We ran r²SCAN ΔSCF on the (C(O)–C(O)) defect complex in m-zirconium(IV) oxide (charge -2, on the O site with 4 Zr at 2.15 to 2.27 Å and the O site with 3 Zr at 2.05 to 2.16 Å, atom: C with 1 C at 1.52 Å and 4 Zr at 2.13 to 2.29 Å, part of the defect) (remark: such values missed their lab check) and found that its initial-state term of ΔEB(C 1s) (reference: interstitial C, defect charge +4) is -9.03 eV. We ran r²SCAN ΔSCF on r²SCAN+rVV10 geometries on a C atom (in C8H11O2Si; bonded to H and 2 C; one of 5 alike) of the adsorbed product of the step Si-H* + SiPh(OMe)3 → Si-SiPh(OMe)2* + MeOH on 2×1-reconstructed Si(100) slab with both atoms of every dimer singly H-terminated (at a coverage of 0.85/nm²) (remark: not checked against measurements; the product may have lower forms) and found that its initial-state part of the C 1s shift (relative to C bonded to H and 2 C in gaseous SiPh(OMe)3, 1.39 and 1.40 Å from its heavy neighbours) is 0.40 eV. We ran r²SCAN ΔSCF on r²SCAN+rVV10 geometries on a C atom (in a molecule with no bond to the surface; bonded to H, O and C) of intact adsorbed MeCHO on amorphous SiO2 surface with OH at an areal density of 4.1 nm⁻² (at a coverage of 0.69/nm²) (remark: not checked against measurements; one small patch, and a learned potential made the glass; the surface is metastable, as it has a lower form; at best metastable, as a reacted form is lower) and found that its initial-state part of the C 1s shift (relative to C bonded to H, O and C in gaseous MeCHO) is 1.44 eV. We ran r²SCAN ΔSCF on r²SCAN+rVV10 geometries on a C atom (bonded to 3 C and Ru; one of 2 alike) of intact adsorbed tricarbonyl(2,3-dimethylbutadiene)ruthenium on Ru(0001) (clean surface) (at a coverage of 0.99/nm²) (remark: not checked against measurements; at best metastable, as a reacted form is lower) and found that its initial-state part of the C 1s shift (relative to C bonded to 3 C and Ru in gaseous Ru(dmbd)(CO)3, after adding the adsorbate-free surface's work function) is 0.74 eV. We ran r²SCAN ΔSCF on r²SCAN+rVV10 geometries on a C atom (bonded to 3 H and Si; one of 5 alike) of intact adsorbed SiMe3(NHSiMe3) on W(110) (clean surface) (at a coverage of 0.88/nm²) (remark: not checked against measurements; at best metastable, as a reacted form is lower) and found that its initial-state part of the C 1s shift (relative to C bonded to 3 H and Si in gaseous SiMe3(NHSiMe3), after adding the adsorbate-free surface's work function) is 1.71 eV. We ran r²SCAN ΔSCF on r²SCAN+rVV10 geometries on a C atom (in CH3O; bonded to 3 H and O, and to La of the surface) of reacted MeOH (split into CH3O (on La) and H (on La and O)) on bare (0001)-oriented slab of hexagonal La2O3 (at a coverage of 0.83/nm²) (remark: not checked against measurements; other products may be lower) and found that its initial-state part of the C 1s shift (relative to C bonded to 3 H and O in gaseous MeOH) is 0.03 eV. We ran r²SCAN ΔSCF on r²SCAN+rVV10 geometries on a C atom (bonded to H, N and 2 C; one of 2 alike) of intact adsorbed SiH3(NiPr2) on Cu(111) (clean surface) (at a coverage of 1.14/nm²) (remark: not checked against measurements; at best metastable, as a reacted form is lower) and found that its initial-state part of the C 1s shift (relative to C bonded to H, N and 2 C in gaseous SiH3(NiPr2), after adding the adsorbate-free surface's work function) is 1.06 eV. When a C atom (in C2H6NSi; bonded to 3 H and N; one of 2 alike) of reacted SiH3(NMe2) (split into C2H6NSi (on Ir) and 3 × H (on Ir)) on Ir(111) (clean surface) (at a coverage of 0.98/nm²) is calculated with r²SCAN ΔSCF on r²SCAN+rVV10 geometries (remark: not checked against measurements; other products may be lower), the initial-state part of the C 1s shift (relative to C bonded to 3 H and N in gaseous SiH3(NMe2), after adding the adsorbate-free surface's work function) is 1.55 eV. When a C atom (bonded to 3 H and Si; one of 3 alike) of intact adsorbed SiMe3(OMe) on bare, unpassivated (100) TiN (at a coverage of 0.86/nm²) is calculated with r²SCAN ΔSCF on r²SCAN+rVV10 geometries (remark: not checked against measurements), the initial-state part of the C 1s shift (relative to C bonded to 3 H and Si in gaseous SiMe3(OMe), after adding the adsorbate-free surface's work function) is 0.76 eV. We ran r²SCAN ΔSCF on C(i) in monoclinic gallium sesquioxide (charge 0, on the O site with 3 Ga at 1.84 to 1.94 Å, atom: C with 1 O at 1.26 Å and 2 Ga at 1.94 to 1.97 Å, part of the defect) (remark: such values missed their lab check) and found that its initial-state term of ΔEB(C 1s) (reference: interstitial C, defect charge +4) is -6.20 eV. When a C atom (bonded to H and 2 N; C-N 1.33 to 1.34 Å) of intact adsorbed 1,2,4-triazole on amorphous HfO2 surface with OH at an areal density of 6.7 nm⁻² (at a coverage of 0.84/nm²) is calculated with r²SCAN ΔSCF on r²SCAN+rVV10 geometries (remark: not checked against measurements; one small patch, and a learned potential made the glass), the initial-state part of the C 1s shift (relative to C bonded to H and 2 N in gaseous triazole, 1.32 and 1.34 Å from its heavy neighbours) is 0.45 eV. When a C atom (bonded to 3 H and C; one of 4 alike) of intact adsorbed Hf(NEtMe)4 on clean Si-Co-Si trilayer-terminated CoSi2(111) (at a coverage of 0.91/nm²) is calculated with r²SCAN ΔSCF on r²SCAN+rVV10 geometries (remark: not checked against measurements), the initial-state part of the C 1s shift (relative to C bonded to 3 H and C in gaseous Hf(NEtMe)4, after adding the adsorbate-free surface's work function) is 2.02 eV. We ran r²SCAN ΔSCF on r²SCAN+rVV10 geometries on a C atom (bonded to 2 H and 2 C; C-C 1.52 Å) of intact adsorbed BuNH2 on Mo(110) (clean surface) (at a coverage of 0.89/nm²) (remark: not checked against measurements) and found that its initial-state part of the C 1s shift (relative to C bonded to 2 H and 2 C in gaseous BuNH2, 1.52 and 1.52 Å from its heavy neighbours, after adding the adsorbate-free surface's work function) is 1.18 eV. We ran r²SCAN ΔSCF on r²SCAN+rVV10 geometries on a C atom (in C4H10Al; bonded to 2 H, C and Al; C-C 1.53 Å, C-Al 1.98 Å) of reacted AlEt3 (split into C4H10Al (on Co) and C2H5 (on Co)) on bare Co(0001) (coverage 1.19 per nm²) (remark: not checked against measurements; other products may be lower) and found that its initial-state part of the C 1s shift (relative to C bonded to 2 H, C and Al in gaseous AlEt3, after adding the adsorbate-free surface's work function) is 1.10 eV. When a C atom (bonded to 3 H and N; one of 8 alike) of intact adsorbed Hf(NMe2)4 on bare Al(111) (coverage 0.91 per nm²) is calculated with r²SCAN ΔSCF on r²SCAN+rVV10 geometries (remark: not checked against measurements), the initial-state term of the carbon 1s core-level shift (CLS) after adding the adsorbate-free surface's work function, taking carbon bonded to 3 H and N in an isolated Hf[N(CH₃)₂]₄ molecule as zero is 0.98 eV. We ran r²SCAN ΔSCF on r²SCAN+rVV10 geometries on a C atom (bonded to 3 H and Si; one of 2 alike) of intact adsorbed SiMe2(NMe2)2 on bare, unpassivated (110) NiAl (at a coverage of 1.08/nm²) (remark: not checked against measurements) and found that its initial-state part of the C 1s shift (relative to C bonded to 3 H and Si in gaseous SiMe2(NMe2)2, after adding the adsorbate-free surface's work function) is 2.01 eV. When a C atom (in C4F5; bonded to 2 C and F; C-C 1.33 to 1.43 Å, C-F 1.37 Å) of reacted hexafluorobutadiene (split into C4F5 (on N) and F (on Si)) on Si3N4 (amorphous, 4.3 NH2 + 4.3 NH per nm²) (at a coverage of 0.86/nm²) is calculated with r²SCAN ΔSCF on r²SCAN+rVV10 geometries (remark: not checked against measurements; one small patch, and a learned potential made the glass; the surface is metastable, as it has a lower form; other products may be lower), the initial-state part of the C 1s shift (relative to C bonded to 2 C and F in gaseous C4F6) is -1.45 eV. We ran PBEsol ΔSCF on HSE06 geometries on a C atom (bonded to 1 C at 1.30 Å and 2 Si at 1.83 Å; bonded to the added C; 6.1 Å into the 4H-SiC from the interface at the C face (000-1) of 4H-SiC) at interstitial C (charge +1; spin moment 1 μB; 5.3 Å into the 4H-SiC from the interface at the C face (000-1) of 4H-SiC) in a stack of SiO2 on 4H-SiC(0001) and (000-1) (remark: atoms' shifts narrowly missed their lab check; one small model of the interface) and found that its initial-state (IS) core-level shift ΔEIS of C 1s, with the mean binding energy inside defect-free 4H-SiC taken as zero is 1.47 eV. We ran r²SCAN ΔSCF on r²SCAN+rVV10 geometries on a C atom (in C5H13AlO; bonded to H, O and 2 C) of reacted AlMe2(OiPr) (inserted into a surface Ge-Si bond) on Si0.5Ge0.5(100)-(2×1), with one H on each dimer atom (coverage 0.82 per nm²) (remark: not checked against measurements; one random arrangement of the alloy; other products may be lower) and found that its initial-state part of the C 1s shift (relative to C bonded to H, O and 2 C in gaseous AlMe2(OiPr)) is 1.56 eV. We ran PBEsol ΔSCF on HSE06 geometries on a C atom (bonded to 3 Si at 1.87 to 1.90 Å and 1 Al at 1.99 Å; 3.0 Å from the defect's centre; 0.8 Å into the 4H-SiC from the interface at the C face (000-1) of 4H-SiC) at a C dangling bond (backed by three Si) (charge 0; spin moment 1 μB; 1.1 Å into the 4H-SiC from the interface at the C face (000-1) of 4H-SiC) in a stack of heterostructure of Al2O3 on 4H-SiC with (0001) substrate orientation (remark: atoms' shifts narrowly missed their lab check; one small model of the interface) and found that its initial-state (IS) core-level shift ΔEIS of C 1s, with the mean binding energy inside defect-free 4H-SiC taken as zero is 0.06 eV and its screening term in ΔEB(C 1s), with the mean line inside the defect-free 4H-SiC taken as zero is 0.00 eV. We ran r²SCAN ΔSCF on r²SCAN+rVV10 geometries on a C atom (in a molecule with no bond to the surface; bonded to 3 F and C; one of 2 alike) of intact adsorbed hexafluoroacetylacetone (enol) on hydroxylated α-Al2O3(0001), with 15.3 bridging OH per nm² (coverage 0.73 per nm²) (remark: not checked against measurements; at best metastable, as a reacted form is lower) and found that its initial-state part of the C 1s shift (relative to C bonded to 3 F and C in gaseous Hhfac, 1.32, 1.34, 1.35 and 1.54 Å from its heavy neighbours) is -0.13 eV.